DFT results

Within r2SCAN, Hf on Al's site next to a vacancy of O in rhombohedral LaAlO3 in R-3c (charge +1) (remark: the vacancy's electrons may be shared out unevenly) is found to have a mean Bader charge on 2 O atoms at 3.4 Å from the defect centre of -1.57 e and a mean Bader charge on 2 La atoms at 4.0 Å from the defect centre of 2.15 e.
an extra O atom in amorphous W39Si23N38 (in one cell, at the most stable site, with nearby atoms Si 1.69, Si 1.70, W 2.31 Å away) was studied in r2SCAN (remark: a most stable site has a host atom moved to another place, and a lower one may have been missed; a learned potential made the glass), where its q_Bader(O) equals -1.61 e, its rough estimate of the partial volume of oxygen equals 11.4 Å³ and its largest shift in a host atom's position (one nitrogen atom) equals 2.64 Å.
Within r2SCAN, Lu on Hf's site next to Y on Hf's site in monoclinic HfO2 in P21/c (charge 0) is found to have a Bader partial charge q on one oxygen atom lying 5.7 Å from the defect center of -1.31 e.
Within r2SCAN, the Sr–Cl complex (Sr(Zr)–Cl(O)) in monoclinic ZrO2 (charge +3, on the O site with 3 Zr at 2.05 to 2.16 Å, atom: O with 1 Cl at 1.71 Å, 2 Zr at 2.17 to 2.39 Å and 1 Sr at 2.36 Å, 1.7 Å from the defect) is found to have an O Bader charge q (ground state) of -0.97 e and a defect-induced change in the Bader charge on oxygen of 0.33 e.
Within r2SCAN, B on Mg's site next to Ga on Mg's site in MgO in Fm-3m (charge 0) is found to have a mean Bader charge on 2 O atoms at 3.3 Å from the defect centre of -1.56 e, a Bader partial charge q on one oxygen atom lying 3.6 Å from the defect center of -1.64 e and a Bader partial charge q on one oxygen atom lying 3.7 Å from the defect center of -1.64 e.
An O atom (bonded to 1 Si at 1.71 Å and 2 Al at 2.00 Å; bonded to the added Si; 3.8 Å into the amorphous Al2O3 from the electrode's outer plane) at Si on Al's site (2.2 Å into the amorphous Al2O3 from the electrode's outer plane) in a stack of amorphous Al2O3 between TiN(001) electrodes with 5.2 more O per nm² was studied in r2SCAN (remark: one small model of the interface; the stack has a lower, rebuilt form), where its ground-state QTAIM charge of O equals -1.68 e and its electron accumulation on the atom upon its core ionization, counted over bands within approx. 1 eV of the Fermi level equals 0.00.
Within r2SCAN on r2SCAN+rVV10 geometries, a surface O atom (bonded to H, and to Hf of the adsorbate; donating an H bond to Cl; level with the adsorbate-free surface's top heavy atom) beside reacted HfCl4 (split into Cl3HHfO (with OH from the slab, on O) and Cl (on Ge)) on Ge(100)-(2×1) with every dimer capped by one OH and one H, the OH groups aligned on one side of the row (at a coverage of 0.78/nm²) (remark: other products may be lower) is found to have a ground-state QTAIM charge of O of -1.27 e and a QTAIM charge of O in the presence of the core hole, including the hole's charge of -0.83 e.
Within r2SCAN, the Ge–F complex (Ge(La)–F(O)) in A-La2O3 (charge +2, on the O site with 6 La at 2.73 Å, atom: O with 1 Ge at 1.78 Å and 3 La at 2.59 to 2.87 Å, 1.8 Å from the defect) is found to have an O Bader charge q (ground state) of -1.34 e and a defect-induced change in the Bader charge on oxygen of 0.03 e.
An O atom (bonded to C; one of 2 alike) of intact adsorbed CoCp(CO)2 on clean GaAs(110) (at a coverage of 0.74/nm²) was studied in r2SCAN on r2SCAN+rVV10 geometries (remark: less sure, as electrons probably drifted into a level that the hole pulls down), where its QTAIM charge of O in the presence of the core hole, including the hole's charge equals -0.71 e and its Bader electron gain ΔN of the adsorbate in response to core ionization (overestimates the transferred charge) equals 0.31.
Within r2SCAN on r2SCAN+rVV10 geometries, an O atom (bonded to C, and to Zn of the surface; accepting an H bond from O) of intact adsorbed acetylacetone (enol) on bare zinc-blende ZnS(110) (at a coverage of 0.82/nm²) (remark: less sure, as electrons probably drifted into a level that the hole pulls down) is found to have a QTAIM charge of O in the presence of the core hole, including the hole's charge of -0.74 e and a Bader electron gain ΔN of the adsorbate in response to core ionization (overestimates the transferred charge) of 0.17.
Within r2SCAN on r2SCAN+rVV10 geometries, an O atom (in C4H9O; bonded to C, and to 2 Zn of the surface) of the adsorbed product of the step OH* + tBuOH → OtBu* + H2O on hydroxylated w-ZnO(0001) with a bridging OH coverage of 5.6 nm⁻² (at a coverage of 0.92/nm²) (remark: the slab has an unscreened polarization field; the product may have lower forms) is found to have a ground-state QTAIM charge of O of -1.20 e, a QTAIM charge of O in the presence of the core hole, including the hole's charge of -0.74 e and a Bader electron gain ΔN of the adsorbate in response to core ionization (overestimates the transferred charge) of 0.29.
A surface O atom (bonded to O and 2 Ti; 1.3 Å below the adsorbate-free surface's top heavy atom) beside reacted F2 (split into 2 × F (on Ti)) on OH-terminated anatase TiO2(001) (4.7 terminal OH nm⁻²) (at a coverage of 0.78/nm²) was studied in r2SCAN on r2SCAN+rVV10 geometries (remark: the real surface's full reconstruction is left out; other products may be lower; less sure, as electrons probably drifted into a level that the hole pulls down), where its QTAIM charge of O in the presence of the core hole, including the hole's charge equals -0.41 e.
Within r2SCAN, La on Zr's site next to Ta on Hf's site in HfZrO4 in Pc (polar orthorhombic phase, Hf and Zr in alternate (001) planes, charge 0, atom: O with 1 Ta at 1.93 Å, 1 Zr at 2.13 Å and 1 La at 2.25 Å, 1.9 Å from the defect) is found to have an O Bader charge q (ground state) of -1.26 e and a defect-induced change in the Bader charge on oxygen of 0.06 e.
Within r2SCAN, a Ni-on-Ga substitution in beta-Ga2O3 in C2/m (charge +1, on the Ga site with 6 O at 1.94 to 2.07 Å, atom: O with 2 Ga at 1.88 to 1.99 Å and 1 Ni at 1.89 Å, 1.9 Å from the defect) is found to have an O Bader charge q (ground state) of -1.11 e and a defect-induced change in the Bader charge on oxygen of 0.19 e.
an extra O atom in amorphous Ti42C17N41 (in one cell, at the highest saddle of the easiest endless path, with nearby atoms Ti 1.85, Ti 2.02, Ti 2.12 Å away) was studied in r2SCAN (remark: a learned potential made the glass), where its q_Bader(O) equals -1.16 e, its rough estimate of the partial volume of oxygen equals 4.5 Å³ and its largest shift in a host atom's position (one titanium atom) equals 0.59 Å.
Within r2SCAN on r2SCAN+rVV10 geometries, an O atom (in C2H3O2; bonded to C, and to 2 Y of the surface) of reacted acetic acid (split into C2H3O2 (on Y) and H (on O)) on bixbyite Y2O3(111) fluorinated to 3.1 bridge-bonded F atoms nm⁻² (at a coverage of 0.52/nm²) (remark: other products may be lower) is found to have a ground-state QTAIM charge of O of -1.33 e, a QTAIM charge of O in the presence of the core hole, including the hole's charge of -0.76 e and a Bader electron gain ΔN of the adsorbate in response to core ionization (overestimates the transferred charge) of 0.15.
Within r2SCAN on r2SCAN+rVV10 geometries, a surface O atom (bonded to Si, and to Si of the adsorbate; 0.3 Å below the adsorbate-free surface's top heavy atom) beside the adsorbed product of the step O-SiMe(OMe)2* + O3 → O-Si(OMe)2(OOOMe)* (earlier: SiMe(OMe)3 binds at O-H and loses OMe as MeOH) on α-cristobalite SiO2(101) with 4.9 single silanols per nm² (coverage 0.61 per nm²) (remark: the product may have lower forms) is found to have a ground-state QTAIM charge of O of -1.62 e and a QTAIM charge of O in the presence of the core hole, including the hole's charge of -0.90 e.
Within r2SCAN on r2SCAN+rVV10 geometries, an O atom (bonded to 3 Al of the surface) of the adsorbed product of the step OMe* → O* + CH3* (earlier: OMe is adsorbed alone) on clean (111) surface of aluminum (at a coverage of 0.91/nm²) (remark: the product may have lower forms) is found to have a ground-state QTAIM charge of O of -1.76 e, a QTAIM charge of O in the presence of the core hole, including the hole's charge of -1.07 e and a Bader electron gain ΔN of the adsorbate in response to core ionization (overestimates the transferred charge) of 0.32.
A surface O atom (bonded to 5 Al; 2.2 Å below the adsorbate-free surface's top heavy atom; one of 2 alike) beside intact adsorbed SnCl4 on clean α-Al2O3(0001) slab (at a coverage of 0.73/nm²) was studied in r2SCAN on r2SCAN+rVV10 geometries (remark: partly dissociated, with a bond stretched by over 18%; at best metastable, as a reacted form is lower), where its ground-state QTAIM charge of O equals -1.70 e, its QTAIM charge of O in the presence of the core hole, including the hole's charge equals -0.99 e and its range of initial-state O 1s core-level shifts among like atoms (max − min) equals 0.20 eV.
Within r2SCAN on r2SCAN+rVV10 geometries, an O atom (in CH3O; bonded to C, and to 3 Ti of the surface) of reacted MeOH (split into CH3O (on Ti) and H (on Ti)) on clean (0001) surface of titanium (at a coverage of 0.84/nm²) (remark: other products may be lower) is found to have a ground-state QTAIM charge of O of -1.31 e, a QTAIM charge of O in the presence of the core hole, including the hole's charge of -0.82 e and a Bader electron gain ΔN of the adsorbate in response to core ionization (overestimates the transferred charge) of 0.39.
The H–Al complex (H(i)–Al(Si)) in hafnon (HfSiO4) (charge 0, atom: O with 1 H at 0.99 Å, 1 Al at 1.80 Å and 2 Hf at 2.20 to 2.40 Å, 1.0 Å from the defect) was studied in r2SCAN, where its O Bader charge q (ground state) equals -1.43 e and its defect-induced change in the Bader charge on oxygen equals 0.05 e.
Within r2SCAN on r2SCAN+rVV10 geometries, a surface O atom (bonded to Ta, and to Al of the adsorbate; 1.2 Å below the adsorbate-free surface's top heavy atom) beside the adsorbed product of the step O-H* + O-AlMe2* → (O)2AlMe* + CH4 (earlier: AlMe3 monomer binds at O-H and loses Me as CH4) on OH-terminated amorphous Ta2O5 (4.7 OH nm⁻²) (at a coverage of 0.79/nm²) (remark: one small patch, and a learned potential made the glass; the surface is metastable, as it has a lower form; the product may have lower forms) is found to have a ground-state QTAIM charge of O of -1.29 e and a QTAIM charge of O in the presence of the core hole, including the hole's charge of -0.77 e.
Within r2SCAN, an extra O atom in amorphous Ta50Si20N30 (in one cell, at the most stable site, with nearby atoms Ta 2.09, Ta 2.11, Ta 2.15, Ta 2.20 Å away) (remark: a most stable site has a host atom moved to another place, and a lower one may have been missed; a learned potential made the glass) is found to have a q_Bader(O) of -1.32 e, a rough estimate of the partial volume of oxygen of 1.3 Å³ and a largest shift in a host atom's position (one nitrogen atom) of 4.55 Å.
Within r2SCAN, one oxygen atom introduced into the amorphous Ni50Zr50 structure (in one cell, at the highest saddle of the easiest endless path, with nearby atoms Ni 1.92, Zr 2.05, Zr 2.09, Zr 2.45 Å away) (remark: a learned potential made the glass) is found to have a q_Bader(O) of -1.33 e, a rough estimate of the partial volume of oxygen of 6.5 Å³ and a largest shift in a host atom's position (one nickel atom) of 0.66 Å.
Within r2SCAN, the vacancy–Al complex (v(O)–Al(Sc)) in cubic Sc2O3 in Ia-3 (charge state +2, at the Sc site coordinated by 6 O at 2.08–2.16 Å) is found to have a Bader partial charge q on one oxygen atom lying 4.7 Å from the defect center of -1.35 e and a Bader partial charge q on one oxygen atom lying 5.1 Å from the defect center of -1.35 e.
Within r2SCAN on r2SCAN+rVV10 geometries, an O atom (bonded to C) of intact adsorbed CO on (111) surface of TiN with a full NH overlayer where the next nitrogen layer would lie (at a coverage of 1.08/nm²) (remark: an idealized termination; a bond of the surface opens; the hole is probably overscreened in this small cell) is found to have a QTAIM charge of O in the presence of the core hole, including the hole's charge of -0.71 e and a Bader electron gain ΔN of the adsorbate in response to core ionization (overestimates the transferred charge) of 0.84.